With DFT (r2SCAN), we obtain for scheelite-type PbWO4 [I41/a] a splitting of the top two valence bands of 0.20 eV.
With r²SCAN+rVV10, we obtain for monoclinic C6H4S4 [P21/c] a splitting of the top two valence bands of 0.00 eV.
With r²SCAN+rVV10, we obtain for orthorhombic K2AgCdBr5 [Cmc21] a splitting of the top two valence bands of 0.00 eV.
Calculations on orthorhombic Rb2PdBrCl3 [Amm2] with r²SCAN+rVV10 yield a splitting of the top two valence bands of 0.09 eV.
With r²SCAN+rVV10, we obtain for monoclinic Ba3Si2P4 [C2/c] a splitting of the top two valence bands of 0.08 eV.
With DFT (r2SCAN), we obtain for monoclinic TmAcW2N6 [C2/c] a splitting of the top two valence bands of 0.25 eV.
With DFT (r2SCAN), we obtain for monoclinic La3Si2O7Cl3 [P21] a splitting of the top two valence bands of 0.00 eV.
Calculations on PbInGaF6 [P312] with DFT (r2SCAN) yield a splitting of the top two valence bands of 1.32 eV.
Calculations on orthorhombic BaSrZr2O6 [Cmmm] with DFT (r2SCAN) yield a splitting of the top two valence bands of 0.00 eV.
Calculations on CaSiN2 [I-42d] with DFT (r2SCAN) yield a splitting of the top two valence bands of 0.00 eV.
With r²SCAN+rVV10, we obtain for C15H6BrF4N [P-1] a splitting of the top two valence bands of 0.15 eV.
Calculations on Cs4HTeI [I4mm] with r²SCAN+rVV10 yield a splitting of the top two valence bands of 0.00 eV.
Calculations on monoclinic Ag4HgSi2S7 [Cc] with DFT (r2SCAN) yield a splitting of the top two valence bands of 0.23 eV.
With r²SCAN+rVV10, we obtain for orthorhombic (NH4)3Ta2(NH)3Cl7 [Cmcm] a splitting of the top two valence bands of 0.00 eV.
With DFT (r2SCAN), we obtain for orthorhombic KLuBeS3 [Cmcm] a splitting of the top two valence bands of 0.00 eV.
Calculations on monoclinic InGa2As3 [Cc] with r²SCAN+rVV10 yield a splitting of the top two valence bands of 0.00 eV.
With DFT (r2SCAN), we obtain for tetragonal Ba4SrAu2O8 [I4/mmm] a splitting of the top two valence bands of 0.00 eV.
With r²SCAN+rVV10, we obtain for trigonal Sc2H2BrCl3 [P3m1] a splitting of the top two valence bands of 0.34 eV.
Calculations on tetragonal Ba8Zr3Sb4O24 [I4/mmm] with DFT (r2SCAN) yield a splitting of the top two valence bands of 0.03 eV.
Calculations on rhombohedral LaIn2GaBr6 [R3] with r²SCAN+rVV10 yield a splitting of the top two valence bands of 0.17 eV.
Calculations on tetragonal BaO2 [I4/mmm] with DFT (r2SCAN) yield a splitting of the top two valence bands of 0.00 eV.
Calculations on A-type lutetium sesquioxide with DFT (r2SCAN) yield a splitting of the top two valence bands of 0.35 eV.
With r²SCAN+rVV10, we obtain for monoclinic SrGeSe3 [C2/m] a splitting of the top two valence bands of 0.44 eV.
Calculations on Ba2InAlSe5 [Cmc21] with r²SCAN+rVV10 yield a splitting of the top two valence bands of 0.00 eV.
With r²SCAN+rVV10, we obtain for monoclinic CaSe2 [C2/c] a splitting of the top two valence bands of 0.32 eV.
With r²SCAN+rVV10, we obtain for C27H18Br2 [C2] a splitting of the top two valence bands of 0.01 eV.
With DFT (r2SCAN), we obtain for Ca6Mg5Al2Si11O36 [P1] a splitting of the top two valence bands of 0.08 eV.
Calculations on orthorhombic BaPb2Te3 [Immm] with r²SCAN+rVV10 yield a splitting of the top two valence bands of 0.15 eV.
Calculations on ScAgPo2 [P-3m1] with r²SCAN+rVV10 yield a splitting of the top two valence bands of 0.00 eV.
With r²SCAN+rVV10, we obtain for triclinic C11H10N2O4 [P-1] a splitting of the top two valence bands of 0.07 eV.
With r²SCAN+rVV10, we obtain for C30H28N4 [P-1] a splitting of the top two valence bands of 0.01 eV.
Calculations on monoclinic Zn3GeTe2F6 [C2] with DFT (r2SCAN) yield a splitting of the top two valence bands of 0.14 eV.